Simulation summary

Hf₂ZrSSe₅ in Cm, no. 8 / DFT (LDA) (remark: doubtful: it includes the strain energy of another functional's geometry) / E_mix (ref. Hf₃SSe₅ and Zr₃SSe₅, both Cm) -0.701 meV atom⁻¹